Formula; Space group; Theory; Shear modulus G [GPa]; Young's modulus [GPa]
ZrWSi; Pnma; GGA-PBEsol; 113; 287
Ag2IrO4; C2/m; r²SCAN; 39; 105
mu-Ta6Ni7; -; r²SCAN; 112; 288
Hf2In5; P4/mbm; r2SCAN+rVV10; 54; 134
Lu7Y8RuO16(O2)8; Cm; r²SCAN; 68; 179
ScGaN2; Pmc21; r²SCAN; 55; 148
RbTlO; C2/m; r2SCAN+rVV10; 14; 36
CdSiF6; R-3; r²SCAN; 24; 55
kagome Fe3Sn2; R-3m; r²SCAN; 42; 108
Ruddlesden-Popper Sr3Fe2O6; I4/mmm; r2SCAN+U; 60; 155
Al4SiO8; C2/m; GGA-PBEsol; 109; 275
Tb4As3Se; I4/mmm; r2SCAN+rVV10; 60; 147
calciotantite (CaTa4O11); -; r²SCAN; 57; 155
SrAu2Ge2; I4/mmm; r²SCAN; 30; 79
FeV2O6; C2/c; r2SCAN+U; 18; 49
beta-MnO2; P42/mnm; r²SCAN; 119; 309
LiCa4Ag3; Pmm2; GGA-PBEsol; 14; 36
Li3CuO3; P42/mnm; r2SCAN+rVV10; 37; 98
Sc5SiTe4; R-3m; r2SCAN+rVV10; 43; 108
Sc5Ga2Sb; Cmcm; r2SCAN+rVV10; 60; 145
Ti2MoGe2; P4/mbm; r²SCAN; 87; 223
Lu24Cu7MnO48; P-1; r2SCAN+U; 75; 196
BaSrGdBiO6; P-1; r²SCAN; 62; 160
Ni6MnO8; Cmmm; r2SCAN+U; 93; 237